r²SCAN with HSE06 band edges predicts that Cu on Ge's site in CuGePS (R3m) (remark: further charges may be stable) has an E(1-/0) - E_VBM of 0.05 eV, an E_CBM - E(1-/0) of 0.59 eV, an E(2-/1-) - E_VBM of 0.23 eV, an E_CBM - E(2-/1-) of 0.41 eV, an E(3-/2-) - E_VBM of 0.59 eV and an E_CBM - E(3-/2-) of 0.05 eV.